At the RPBE level, substitutional Ru on the Mo site at the (112)[1-10] symmetric tilt grain boundary of C11b MoSi2 (with 1.22 solute atoms per square nanometre) (remark: not checked against measurements) shows a segregation energy at the most favourable site relative to the corresponding bulk MoSi2 site, negative if bound of -0.31 eV.